{"compound": "TaWC", "space_group": "P3m1", "method": "DFT-r2SCAN", "formation energy [eV/atom]": -0.4}
{"compound": "LiIrIn2", "space_group": "Fm-3m", "method": "DFT-r2SCAN", "formation energy [eV/atom]": -0.4}